Simulation summary

SrUO4 [Cmmm, no. 65] / r2SCAN meta-GGA / magnetic moment 0.00 μB/atom
TaCd6Al2 [I4/mmm, no. 139] / r2SCAN meta-GGA / magnetic moment 0.00 μB/atom
Gd2MgHfO6 [P2_1/m, no. 11] / r2SCAN meta-GGA / magnetic moment 0.00 μB/atom
Be2NF [P-4m2, no. 115] / r²SCAN+rVV10 / magnetic moment 0.00 μB/atom